First-principles data

BN (space group #216), vacancy–hydrogen complex (V_B–H_i), charge -2, C3v symmetry, atom: the defect's H, with 1 N as neighbours; DFT-r2SCAN; d(H···N) to the closest acceptor that N–H points towards: 1.95 Å; N···N distance to the nearest acceptor that the N–H bond points toward: 2.71 Å; N-H···N angle to the nearest acceptor that the N-H bond points toward: 127 °